First-principles data

Formula  Space group  Method  Result
LaNi3Sn2  P-62m, hexagonal  r²SCAN  perceptual lightness L* 75; a* (CIELAB colour) 1; b* value 5; CIELAB chroma C* 5
Li2CeBiS4  P2/m, monoclinic  r²SCAN  m_e* 0.61 mₑ
Ca2RhO3  Immm, orthorhombic  r²SCAN  average Ca Bader charge 1.55 e; average Rh Bader charge 0.79 e; average O Bader charge -1.30 e
La3Rh2Zn  P4/mmm  r²SCAN  density of electronic states at ε_F 0.59 per eV per atom